According to DFT-r2SCAN, Sb<sub>4</sub>B<sub>3</sub>N<sub>3</sub> [P321] has a calculated band gap of 0.44 eV.